the B2 iron monoaluminide (110) surface (6.2 Å thick film) was studied in CHGNet 0.3.0 (machine-learned potential), where its surface energy equals 1.32 J/m2.